B2GP-PLYP-D3(BJ)//ωB97X-D3(BJ) run on gaseous GaMe3(PH3), name: trimethyl(phosphine)gallium (remark: not checked against measurements; the ion is at best metastable; a dipole-bound anion wouldn't show in this basis) finished: EA (adiabatic) = -0.30 eV
r2SCAN+rVV10 run on SiO₂(101) (α-cristobalite) with 4.9 F nm⁻², etch step F2(g) → 2 F (near the surface, with no covalent bond to it), with none of the surface's bonds parted, where F isn't free, but shares its unpaired electron with O, 2.0 Å away (the first reaction of F2 near the Si-O back bond of (*O)SiF3; once the site has reacted with 2 HF), 1.63 nm² cell (remark: not checked against measurements) finished: adsorption energy of the unreacted molecule (negative = exothermic) = -0.18 eV, reaction energy referenced to the separated reactants = 0.70 eV
r2SCAN+rVV10 run on RP-type layered perovskite Sr₅Ti₄O₁₃, (001) film clamped to the lattice of SrMoO3, space group Cmc21 (remark: not checked against measurements) finished: average Sr bond length = 2.722 angstrom, minimum Sr bond distance d_min = 2.461 angstrom, CN_eff(Sr) = 10.3, greatest distance of any Sr atom from its ideal site = 0.11 angstrom, average Ti bond length = 1.952 angstrom, minimum Ti bond distance d_min = 1.884 angstrom
ωB97M-V//ωB97X-D3(BJ) run on the gas-phase dissociative electron attachment e⁻ + BH(CO) → B(CO) + H⁻ (remark: not checked against measurements) finished: thermochemical reaction threshold ΔE(0 K) = 3.76 eV
rev-vdW-DF2 run on H₂(ads) on Cl-precovered Mo(110) with an Cl areal density of 5.3 × 10^14 cm⁻², 1.12 nm² cell (remark: this method missed its lab check on clean surfaces) finished: ΔE_ads (negative for stable adsorption) = -0.14 eV
r2SCAN run on a-InGaZnO₄ at a low density of 5.24 g/cm³, Ga atom (bonded to 3 O and 1 H; to 4 O without the defect; 1.85 Å from the defect) at an O vacancy holding two H (charge 0; as two H on metals; the missing O was bonded to 2 Ga and 1 Zn; nearest metals Ga at 1.7 Å, Ga at 1.9 Å, Zn at 3.4 Å, In at 3.9 Å and Ga at 4.1 Å) (remark: not checked against measurements; a learned potential made the glass; with the core hole its sign may differ) finished: initial-state gallium 1s core-electron binding energy minus its mean value in the film without defects = 0.59 eV, change in the atom's initial-state Ga 1s binding energy on introducing the defect = 0.73 eV
r2SCAN + dilute-defect thermodynamics with r2SCAN vibrations run on Zr3Al in Pm-3m, Al vacancy (remark: this method missed its lab check on diffusion in compounds) finished: base-10 logarithm of the equilibrium number of defects per lattice site at 400 °C in the stoichiometric compound = -18.2, log10 of the equilibrium defect concentration per lattice site at 400 °C with 0.2 at.% excess Al = -20.5, log10 of the equilibrium defect concentration per lattice site at 400 °C with 0.2 at.% excess Zr = -16.0
r2SCAN+rVV10 run on TiI4 adsorbed on bare Si(100), with buckled dimers (p(2×2)), coverage 0.85 per nm², intact (remark: at best metastable, as a reacted form is lower in r2SCAN+rVV10) finished: distortion energy of the surface on adsorption = 1.15 eV, ΔE_def of the adsorbate = 2.06 eV, interaction energy of the deformed adsorbate and surface = -6.04 eV, non-local dispersion part of the adsorption energy = -0.55 eV, ΔZPE of adsorption = 0.00 eV, highest harmonic vibrational frequency of the adsorbate = 410 cm^-1